| crystal | case | functional | remark | result |
|---|---|---|---|---|
| SiO2 on InGaZnO4 (both amorphous, model 2) | Si atom (bonded to 4 O at 1.60 to 1.64 Å; 3.4 Å from the defect's centre; 1.2 Å into the amorphous SiO2 from the interface) at an O vacancy (charge 0; 2.9 Å into the amorphous SiO2 from the interface) in a stack | HSE06 ΔSCF | atoms' shifts narrowly missed their lab check; one small model of the interface; includes a wider rearrangement of the stack; atoms move off their sites; the carrier is trapped on other atoms nearby; the frozen core made Si's shifts 12% too large in test molecules | ΔBE(Si 2p) vs. the interior mean of defect-free amorphous SiO2 -0.45 eV |
| Al2O3-on-silicon system with (001) substrate orientation | Si atom (bonded to 2 O at 1.70 to 1.80 Å and 2 Si at 2.41 to 2.44 Å; 0.0 Å from the defect's centre; 0.1 Å into the Si from the interface) at a Si dangling bond (backed by two Si and one O) (charge +1; 0.1 Å into the Si from the interface) in a stack | HSE06 ΔSCF | atoms' shifts narrowly missed their lab check; one small model of the interface; the frozen core made Si's shifts 12% too large in test molecules | Si 2p CLS vs. the average BE inside defect-free Si 2.87 eV |